Calculated properties

| crystal | symmetry | method | net magnetization [μB/atom] |
|---|---|---|---|
| Re2Pt | Cmcm | DFT (r2SCAN) | 0.00 |
| BaSnOTe | P4/nmm | DFT (r2SCAN) | 0.00 |
| Lu₂ZrH₂O₄ | #139 | DFT (r2SCAN) | 0.00 |
| Rb₄AgScF₁₀ | #123 | r2SCAN+rVV10 | 0.00 |